Simulation summary

Calculations on gaseous Ni(EtCp)H (name: (ethylcyclopentadienyl)hydridonickel) with PBE0-D3(BJ)//ωB97X-D3(BJ) (remark: the singlet is spin-contaminated, so the true gap is probably about twice this) yield an E(singlet) − E(triplet) of 0.40 eV.

With PBE0-D3(BJ)//ωB97X-D3(BJ), we obtain for gaseous TiMeF2⁻ (triplet, anion of: difluoro(methyl)titanium) (remark: the singlet is spin-contaminated, so the true gap may differ much; a ground state's spin is unsure) an E(singlet) − E(triplet) of 0.14 eV.

With B2GP-PLYP-D3(BJ)//ωB97X-D3(BJ), we obtain for gaseous MoCl3⁺ (triplet, cation of: molybdenum trichloride) (remark: the singlet is spin-contaminated, so the true gap may differ much) an E(singlet) − E(triplet) of 0.25 eV.

With B2GP-PLYP-D3(BJ)//ωB97X-D3(BJ), we obtain for gaseous WCp2H⁺ (triplet, cation of: bis(cyclopentadienyl)hydridotungsten) (remark: the singlet is spin-contaminated, so the true gap is probably about twice this) an E(singlet) − E(triplet) of 0.26 eV.